Computed values

At the HSE06 hybrid DFT level, K2HgSiTe4 (I-42m) (+0.75% uniaxial strain along [001]) shows an effective mass of electrons of 0.35 m₀.
At the HSE06 hybrid DFT level, Nb2SSeTe2 (P3m1) (P3m1 order with 10% unlike pairs) (remark: doubtful: it includes the strain energy of another functional's geometry) shows an energy measured from that of the P3m1 ordering with an unlike-pair fraction of 0% of -0.802 meV/atom.
According to PET-OMAD-S (machine-learned potential), Cs₂ZnS₂ (Ibam, #72) (remark: without LO-TO splitting) has a highest-frequency Γ mode without LO–TO splitting of 295 cm⁻¹.
According to BEEF-vdW, VCd3 (Pm-3m) (-1% uniaxial strain along [110]) (remark: not the ground state) has a net spin moment of 0.75 Bohr magnetons per atom.